DFT results

Q: What does DFT-r2SCAN give for Mg<sub>3</sub>PdCu<sub>2</sub> (P4/mmm, tetragonal)?
A: The average QTAIM charge of Mg is 1.56 e, the average QTAIM charge of Pd is -1.73 e and the average QTAIM charge of Cu is -1.48 e.

Task: estimate the DFT-r2SCAN result for Hf<sub>4</sub>Cu<sub>2</sub>S (C2/m, monoclinic).
Answer: average QTAIM charge of Hf 1.25 e, average QTAIM charge of Cu -1.60 e and average QTAIM charge of S -1.82 e

Q: What does DFT-r2SCAN give for KCrTeO<sub>6</sub> (P312, trigonal)?
A: The average QTAIM charge of K is 0.91 e, the average QTAIM charge of Cr is 2.19 e, the average QTAIM charge of Te is 3.38 e and the average QTAIM charge of O is -1.08 e.

Task: estimate the DFT-r2SCAN result for CsIO3 (R3m).
Answer: average QTAIM charge of Cs 0.89 e, average QTAIM charge of I 2.63 e and average QTAIM charge of O -1.17 e